Simulation summary

crystal  symmetry  system  functional  mean nearest-neighbour (NN) spacing [angstrom]  smallest first-neighbour distance of tantalum [angstrom]  longest center-to-vertex distance in the Ta coordination polyhedron [angstrom]
HfN3TaTi  P-3m1, #164  ε_biax = +1.5% in the (0001) plane, all other strains zero  DFT-LDA  2.176  2.177  2.202